DFT results

As in fcc Cu: grain-boundary diffusion, Σ9 (221)[1$\bar{1}$0] symmetric tilt / r2SCAN meta-GGA (remark: this method missed its lab check) / energy of substitutional As above the most favourable As configuration there: 0.00 eV / energy of substitutional As paired with an Cu-site vacancy, relative to the lowest-energy As state there: 0.48 eV / excess energy of interstitial or interstitialcy As over the most favorable As state there: 0.94 eV